DFT results

* monoclinic hafnia in P2_1/c, complex formed by a C atom occupying an O lattice site and a C atom occupying an O lattice site, charge state 0, on 4-fold and 3-fold coordinated O sites, C1 symmetry: PBEsol at r2SCAN's lattice C-C bond distance at the defect site 1.390 Å
* 4H-SiC in P63mc, Mg on Si's site next to interstitial C, 4H polytype, charge 0, C1 symmetry: RPBE at r2SCAN's lattice (remark: the structure may be metastable in r2SCAN) C-C bond distance at the defect site 1.253 Å
* β-Si3N4 in P63/m, C on N's site next to C on Si's site, charge -3, C1 symmetry: DFT-r2SCAN (remark: further local modes may be missing) C-C bond distance at the defect site 1.373 Å, total spin moment m_spin 0 Bohr magnetons
* α-cristobalite SiO2(101) with 4.9 single silanols per nm², C atom (in C8H11O2Si; bonded to 2 C and Si) of the adsorbed product of the step O-H* + SiPh(OMe)3 → O-SiPh(OMe)2* + MeOH, coverage 0.61 per nm²: r2SCAN+rVV10 (remark: the product may have lower forms) C–C bond length 1.40 Å, bonded C–Si distance 1.84 Å, z coordinate relative to the highest non-hydrogen atom of the slab without adsorbate 2.3 Å
* corundum (aluminum oxide), complex formed by a C atom occupying an O lattice site and a C atom occupying an Al lattice site, C1 geometry, q = -1: PBEsol at r2SCAN's lattice C-C bond distance at the defect site 1.326 Å